Relaxed structures from a DFT study of Hf on La's site next to Y on La's site in La2O3 (P-3m1)

They can include metastable forms, forms that only their symmetry keeps from distorting, and reference structures, such as a clean host or a free molecule. Many lattices were held, and may come from another functional. Learned potentials proposed many of the starting structures, and made any amorphous part.

A supercell with the defect (1 Hf, 46 La, 72 O and 1 Y atoms, net moment 1 μB), relaxed in HSE06:
120
Lattice="0 13.6321 0 11.8057 -6.816 0 0 -6.816 -12.254" pbc="T T T"
O 9.805 -3.477 -12.215
O 7.78 -0.033 -12.15
O 0.052 0.1 -12.222
O 3.89 0.182 -12.165
O 5.966 3.365 -12.174
O 7.979 -6.916 -12.132
La 9.894 -7.932 -10.768
La 7.859 -4.646 -10.766
La 9.698 -1.206 -10.758
La 5.856 -1.126 -10.779
La 6.04 -8.05 -10.707
La 3.91 -4.55 -10.707
La 0.03 -4.536 -10.711
La 11.75 -4.484 -10.737
La 1.977 -0.923 -10.709
La 7.854 2.176 -10.72
La 3.987 2.316 -10.721
La 1.969 5.777 -10.734
O 7.808 -2.363 -10.16
O 3.841 -2.248 -10.152
O 11.772 -2.187 -10.171
O 7.967 -9.177 -10.098
O 5.863 -5.779 -10.128
O 9.857 -5.683 -10.071
O 0.102 -2.244 -10.139
O 9.869 1.083 -10.137
O 1.959 1.298 -10.095
O 3.958 4.625 -10.136
O 5.887 1.128 -10.037
O 1.962 -5.606 -9.947
O 9.851 -7.97 -8.373
O 5.928 -1.189 -8.41
O 9.74 -1.152 -8.352
O 1.965 5.766 -8.353
O 5.983 -8.023 -8.28
O 7.833 -4.604 -8.332
O 11.784 -4.497 -8.269
O 1.972 -0.985 -8.272
O 7.885 2.228 -8.259
O 11.763 -11.334 -8.248
O 3.985 -4.547 -8.247
O 3.943 2.308 -8.243
La 7.834 -2.336 -7.668
La 0.024 -2.223 -7.659
La 3.934 -2.228 -7.675
La 0.008 4.62 -7.685
La 5.904 -5.745 -7.641
La 9.832 -5.706 -7.64
La 5.885 1.06 -7.604
La 9.84 1.096 -7.648
La 1.968 1.267 -7.563
La 7.965 4.507 -7.638
La 3.885 4.599 -7.639
La 1.968 8.007 -7.612
O 1.851 3.766 -6.307
O 11.61 -6.881 -6.161
O 1.964 -3.314 -6.171
O 4.234 -0.253 -6.242
O 7.958 -6.839 -6.114
O 5.948 -3.41 -6.063
O 9.773 -3.414 -6.095
O 7.827 -0.071 -6.08
O 11.735 -0.029 -6.149
O 9.843 3.501 -6.1
O 3.961 6.765 -6.135
O 5.806 3.305 -5.951
O 2.154 1.264 -4.981
La 2.009 -1.055 -4.712
La 0.052 2.281 -4.711
La 9.853 -7.929 -4.601
La 7.891 -4.553 -4.581
La 3.964 -4.532 -4.604
La 5.903 -1.176 -4.61
La 9.811 -1.142 -4.595
Y 4.072 2.326 -4.562
La 11.777 2.323 -4.608
La 1.932 5.674 -4.635
La 7.775 2.276 -4.537
La 5.867 5.589 -4.545
O 5.802 1.073 -3.96
O 9.83 1.153 -3.961
O 3.828 4.465 -4.003
O 5.903 7.927 -3.95
O 1.963 7.976 -3.996
O 9.903 -5.637 -3.909
O 3.877 -2.259 -3.921
O 7.878 -2.289 -3.868
O 11.787 -2.315 -3.931
O 0.062 -2.223 -3.933
O 7.91 4.563 -3.907
O 3.538 2.039 -2.373
O 1.962 -0.721 -2.319
O 0.347 2.084 -2.332
O 0.016 9.148 -2.189
O 3.937 9.146 -2.181
O 7.919 -4.572 -2.121
O 9.889 -1.154 -2.138
O 7.866 2.177 -2.113
O 1.983 5.659 -2.112
O 5.818 5.715 -2.112
O 5.87 -1.12 -2.036
O 9.851 5.699 -2.036
La 9.959 -5.634 -1.56
La 3.838 -2.19 -1.565
La 5.749 1.225 -1.595
La 0.04 4.446 -1.569
La 3.934 4.357 -1.617
La 0.083 11.437 -1.57
La 7.882 -2.268 -1.496
La 9.877 1.14 -1.524
La 7.793 4.489 -1.537
La 1.981 7.963 -1.542
La 5.894 7.975 -1.514
Hf 1.956 1.154 -1.315
O 1.978 2.952 -0.164
O 1.968 10.463 -0.182
O 10.066 -3.498 -0.147
O 0.387 0.264 -0.132
O 3.508 0.274 -0.126
O 5.726 3.301 -0.072
